the aqueous cleavage of the Si-N bond of SiF3-N(CH3)SiH3 (a cluster model of SiCN) by F⁻, 3 further explicit waters, etchant at 1 mol/L, associative path by ωB97M-V/C-PCM//B3LYP-D4 (remark: this method missed its lab check) → ΔG(TS4) vs. separated reactants (Si–N cleavage, 25 °C) -40.8 kJ mol⁻¹, Gibbs free energy of the product complex relative to the separated reactants at 25 °C -58.0 kJ mol⁻¹